Simulation summary

PBEsol predicts that tetragonal Al$_{4}$InRhSc (P4/mmm) has a N(E) within ~0.2 eV of E$_{F}$ of 0.289 states/eV per atom, a Voigt–Reuss–Hill shear modulus of 60.03 GPa, a polycrystalline Young's modulus (Hill) of 150.9 GPa, an elastic constant C$_{11}$ of 204.6 GPa, an elastic constant C$_{12}$ of 46.77 GPa and an elastic constant C$_{13}$ of 59.52 GPa. r²SCAN predicts that monoclinic AlFe$_{6}$Ga$_{2}$ (C2/m) has a N(E) within ~0.2 eV of E$_{F}$ of 0.348 states/eV per atom, a spin polarization near E$_{F}$ of -16.76 % and a maximum spin magnetic moment on a single atom of 2.726 Bohr magnetons. r²SCAN gives monoclinic Au$_{2}$La$_{3}$Pb$_{4}$ (C2/m) a N(E) within ~0.2 eV of E$_{F}$ of 0.442 states/eV per atom, a Voigt–Reuss–Hill shear modulus of 24.57 GPa, a polycrystalline Young's modulus (Hill) of 64.17 GPa, a Poisson's ratio from the Hill-averaged bulk and shear moduli of 0.305, a polycrystalline longitudinal elastic wave velocity v$_{l}$ of 2.941 km/s and a speed of sound (shear waves, polycrystal) of 1.556 km/s. MS-B86bl predicts that tetragonal MoNb$_{4}$Zr$_{4}$ (I4/mmm) has a N(E) within ~0.2 eV of E$_{F}$ of 1.470 states/eV per atom. LDA predicts that cubic Ga$_{4}$Ir$_{3}$Mn (Im-3m) (remark: not the ground state) has a N(E) within ~0.2 eV of E$_{F}$ of 0.560 states/eV per atom, a spin polarization near E$_{F}$ of -62.76 % and a maximum spin magnetic moment on a single atom of 1.232 Bohr magnetons. rVV10 gives rhombohedral Bi$_{2}$ScSe$_{4}$ (R-3m) a N(E) within ~0.2 eV of E$_{F}$ of 0.458 states/eV per atom, an elastic constant C$_{11}$ of 72.01 GPa, an elastic constant C$_{12}$ of 26.85 GPa, an elastic constant C$_{13}$ of 29.51 GPa, an elastic constant C$_{33}$ of 74.34 GPa and an elastic constant C$_{44}$ of 2.47 GPa. PBEsol gives monoclinic C$_{2}$GeSiSn$_{4}$ (Pm) (P = 2 GPa) a N(E) within ~0.2 eV of E$_{F}$ of 0.232 states/eV per atom. PBEsol+SOC gives tetragonal CuLu$_{2}$O$_{4}$ (I4/mmm) a N(E) within ~0.2 eV of E$_{F}$ of 0.096 states/eV per atom. LDA predicts that tetragonal Ga$_{5}$N$_{2}$P$_{2}$Sb (I-4m2) (remark: doubtful) has a N(E) within ~0.2 eV of E$_{F}$ of 0.110 states/eV per atom. LDA (VWN) predicts that tetragonal Au$_{6}$GaPd (I4/mmm) has a N(E) within ~0.2 eV of E$_{F}$ of 0.309 states/eV per atom. PBEsol gives gamma-titanium aluminide (P4/mmm) a N(E) within ~0.2 eV of E$_{F}$ of 0.914 states/eV per atom and an avg. Fermi velocity v$_{F}$ of 3.665 10⁵ m/s. PBEsol gives monoclinic AlCu$_{7}$ (P2/m) a N(E) within ~0.2 eV of E$_{F}$ of 0.287 states/eV per atom. r²SCAN predicts that trigonal Bi$_{2}$In$_{4}$NP (P3m1) (P = 8 GPa) (remark: doubtful) has a N(E) within ~0.2 eV of E$_{F}$ of 0.387 states/eV per atom. r²SCAN predicts that orthorhombic ordered Zr$_{0.5}$Ti$_{1.5}$Ge (Fmm2) (+2.4% uniaxial deformation along [100]) has a N(E) within ~0.2 eV of E$_{F}$ of 0.577 states/eV per atom, an energy difference ΔE with respect to the unstrained lattice of 6.260 meV per atom and a uniaxial normal stress (compression negative) of 4.703 GPa. vdW-DF3-opt2 predicts that trigonal CdPbSnTe$_{3}$ (P3m1) (+1.2% isotropic strain within the (0001) plane) has a N(E) within ~0.2 eV of E$_{F}$ of 0.082 states/eV per atom, an energy difference ΔE with respect to the unstrained lattice of 1.201 meV per atom and an avg. in-plane stress (+ = tension) of 0.690 GPa. LDA gives monoclinic Hf$_{2}$Si$_{4}$TiZr (Pm) a N(E) within ~0.2 eV of E$_{F}$ of 0.277 states/eV per atom. r²SCAN gives MoRu3Ni2 (Amm2) a N(E) within ~0.2 eV of E$_{F}$ of 1.001 states/eV per atom. HSE12 gives orthorhombic Co$_{2}$PbSn$_{3}$ (Fmm2) (at the lattice parameters of Rh$_{2}$Sn$_{3}$Pb) a N(E) within ~0.2 eV of E$_{F}$ of 0.365 states/eV per atom. PBEsol gives monoclinic Co$_{4}$FeNi$_{2}$Pd (Pm) a N(E) within ~0.2 eV of E$_{F}$ of 1.034 states/eV per atom, a spin polarization near E$_{F}$ of -70.31 % and a maximum spin magnetic moment on a single atom of 2.606 Bohr magnetons. r²SCAN gives NbCo2Pb (Fm-3m) (on the lattice of NbCo2Sn) a N(E) within ~0.2 eV of E$_{F}$ of 0.444 states/eV per atom, an avg. Fermi velocity v$_{F}$ of 2.869 10⁵ m/s, a spin polarization near E$_{F}$ of 89.65 % and a maximum spin magnetic moment on a single atom of 1.411 Bohr magnetons. rev-vdW-DF2 predicts that trigonal CuF$_{6}$GaRb (P312) (remark: doubtful: the average over energy may be far from the value at the Fermi level itself, and can even change the other way) has a N(E) within ~0.2 eV of E$_{F}$ of 0.583 states/eV per atom. PBEsol predicts that hexagonal AuBa$_{4}$Pt$_{2}$Zn (P-6m2) (ε$_{biax}$ = +2.4% in the (11-20) plane, all other strains zero) has a N(E) within ~0.2 eV of E$_{F}$ of 0.720 states/eV per atom. MS-PBEl predicts that MnP-type zirconium monotelluride (Pnma) has a N(E) within ~0.2 eV of E$_{F}$ of 0.401 states/eV per atom. PBEsol gives trigonal Co$_{6}$RhRu$_{3}$ (P3m1) (+3% uniaxial deformation along [1-100]) (remark: doubtful) a N(E) within ~0.2 eV of E$_{F}$ of 1.087 states/eV per atom and an energy difference ΔE with respect to the unstrained lattice of 18.90 meV per atom. PBEsol gives Mo8Zn (I4/mmm) a N(E) within ~0.2 eV of E$_{F}$ of 0.782 states/eV per atom. PBEsol gives rhombohedral CdMn$_{3}$Se$_{2}$Te$_{2}$ (R3m) (remark: not the ground state) a N(E) within ~0.2 eV of E$_{F}$ of 0.381 states/eV per atom, a spin polarization near E$_{F}$ of -64.68 % and a maximum spin magnetic moment on a single atom of 4.359 Bohr magnetons. r²SCAN predicts that tetragonal Co$_{2}$FeGa$_{3}$ (P4/mmm) (+3% isotropic strain within the (001) plane) (remark: doubtful: the average over energy may be far from the value at the Fermi level itself, and can even change the other way) has a N(E) within ~0.2 eV of E$_{F}$ of 0.631 states/eV per atom. PBEsol predicts that hexagonal Cl$_{3}$KZr (P6$_{3}$/mmc) (at the lattice parameters of KTiCl$_{3}$) (remark: doubtful) has a N(E) within ~0.2 eV of E$_{F}$ of 0.427 states/eV per atom. r²SCAN predicts that orthorhombic O$_{5}$PbRhSr$_{2}$ (Immm) (remark: doubtful: the average over energy may be far from the value at the Fermi level itself, and can even change the other way) has a N(E) within ~0.2 eV of E$_{F}$ of 0.358 states/eV per atom. HSEsol+SOC gives tetragonal Ge$_{2}$Hf$_{3}$ (P4/mbm) (-3.6% isotropic strain within the (001) plane) a N(E) within ~0.2 eV of E$_{F}$ of 0.485 states/eV per atom. HSE06 predicts that MgLaNi2Ga2 (P-3m1) (+1.6% biaxial strain in the (0001) plane) has a N(E) within ~0.2 eV of E$_{F}$ of 0.430 states/eV per atom. LDA predicts that tetragonal BiCu$_{3}$S$_{4}$ (I-42m) has a N(E) within ~0.2 eV of E$_{F}$ of 0.614 states/eV per atom.